compound  space group  theory  result
hexagonal In$_6$Au$_4$K  P$\bar{6}$m2, hexagonal  r2SCAN  current spin polarisation (positive for majority spin) 0.0 %; minimum plasma frequency over all directions 4.52 eV; free-carrier plasma frequency along the direction where it is highest 6.06 eV; ρλ product 18.0 10⁻¹⁶ Ω m²; product of bulk resistivity and mean free path along the most favourable axis 13.2 10⁻¹⁶ Ω m²; product of bulk resistivity and mean free path along the least favourable axis 22.0 10⁻¹⁶ Ω m²
Hf2GeSiTe2  P-4m2  r2SCAN+rVV10  current spin polarisation (positive for majority spin) 0.0 %
CaMg5TlF  P4/nmm  r2SCAN+rVV10  current spin polarisation (positive for majority spin) 0.0 %; root-mean-square band velocity at E$_F$ 9.03 10⁵ m/s; ρλ product 19.8 10⁻¹⁶ Ω m²; product of bulk resistivity and mean free path along the most favourable axis 13.3 10⁻¹⁶ Ω m²; free-carrier plasma frequency along the direction where it is highest 6.16 eV
cubic Ga$_8$Cu$_3$Mo$_2$  I$\bar{4}$3d, cubic  r2SCAN  current spin polarisation (positive for majority spin) 0.0 %; minimum plasma frequency over all directions 2.46 eV; free-carrier plasma frequency along the direction where it is highest 2.46 eV; ρλ product 32.5 10⁻¹⁶ Ω m²; product of bulk resistivity and mean free path along the most favourable axis 32.5 10⁻¹⁶ Ω m²; product of bulk resistivity and mean free path along the least favourable axis 32.5 10⁻¹⁶ Ω m²